crystal  symmetry  case  theory  remark  result
SnSeTe  P3m1  -  PBE+D3(BJ)  -  electronic density of states near the Fermi level (within about 0.2 eV) 0.514 states/eV per atom; ⟨vF⟩ 7.253 10⁵ m/s
schafarzikite-type NiSb2O4  -  neutral vacant Sb site, 28 atoms per supercell  DFT (LDA)  not the ground state  net spin magnetic moment per cell 5.01 μ_B; highest spin magnetic moment among all atomic sites 0.997 μ_B
GeSb2Te4  R3m  sheet, 1 layer  optB88-vdW  -  energy of cleavage 0.4 J/m2
Pd2BiSb  P-6m2  (11-20) surface, 8.4 Å film  r2SCAN+rVV10  -  work function 4.7 eV
Hf2ZrSe3Te3  Cm  -  PBE+D3(BJ)  -  electronic density of states near the Fermi level (within about 0.2 eV) 0.216 states/eV per atom
C14 Be2Fe(10-10) surface  P63/mmc  film thickness 7.2 Å  DFT-PBEsol  -  γ_surf 3.2 J/m2
WMo3S4Se4  P3m1  -  DFT-PBE  -  calculated maximum gap around the Fermi energy 0.500 eV; calculated energy gap between occupied and unoccupied states 0.500 eV
InGa2AlAs4  R3m  Ru incorporated on the Ga sublattice (site 1 of 4), site fraction 1/12  r2SCAN+D3(BJ)  -  net spin magnetic moment per cell 1 μ_B; highest spin magnetic moment among all atomic sites 0.548 μ_B
InGaAlP3  Cm  -  DFT-PBEsol  -  enthalpy of formation -0.4 eV per atom
B2NP  R3m  (11-20) surface, 5.8 Å film  DFT-HSE06  -  calculated Eg (direct) 2.082 eV
In2GaP3(100) surface  I-4m2  film thickness 6.1 Å  DFT-PBEsol  -  ionisation energy 5.2 eV
Cs2SnI6(111) surface  Fm-3m  film thickness 13.3 Å  PBE+D3  -  electron affinity χ 5.4 eV
GeSi2N4(001) surface  P21/m  film thickness 13.6 Å  PBEsol+D3(BJ)  -  calculated Eg 3.1 eV
HfSTe  -  sheet  DFT-PBE  doubtful  work function 4.7 eV
PtNiSi  P3m1  (11-20) surface, 7.8 Å film  RPBE  doubtful: it includes the strain energy of another functional's geometry  γ_surf 1.6 J/m2
rutile VO2  P42/mnm  (001) surface, 5.6 Å film  DFT-PBE  -  electronic density of states near the Fermi level (within about 0.2 eV) 0.449 states/eV per atom; spin polarisation of the electronic states near the Fermi level 99.68 %; highest spin magnetic moment among all atomic sites 1.260 μ_B
Hf2ZrSe6  P-31m  sheet, 2 layers  MACE-MPA-0+D3(BJ) (machine-learned potential)  -  energy of cleavage 0.5 J/m2
2H-CuAlO2  P63/mmc  neutral Cu-on-Al antisite, 32-atom cell  DFT-HSE06  -  calculated maximum gap around the Fermi energy 2.057 eV; calculated energy gap between occupied and unoccupied states 0.684 eV; highest spin magnetic moment among all atomic sites 0.945 μ_B
AlGaO3  R3c  (11-20) surface, 9.7 Å film  DFT-r2SCAN  doubtful: it includes the strain energy of another functional's geometry  γ_surf 2.0 J/m2
Cs2Os4O11N  P1  widely separated impurity pair  PET-MAD-S 1.6 (machine-learned potential)  doubtful  E(pair) − E(isolated defects) 0.022 eV
Ca2NCl(11-20) surface  R-3m  film thickness 5.4 Å  HSE06@PBE  -  calculated Eg (direct) 1.585 eV
KNaH2  P4/mmm  -  DFT-HSE06  -  calculated Eg (direct) 3.723 eV
Al4P3As  Cm  -  DFT-PBE  -  hole effective mass (harmonic mean over directions) 0.323 m0
LaNi2Ge2  I4/mmm  (100) surface, 4.2 Å film  DFT-r2SCAN  -  electronic density of states near the Fermi level (within about 0.2 eV) 0.805 states/eV per atom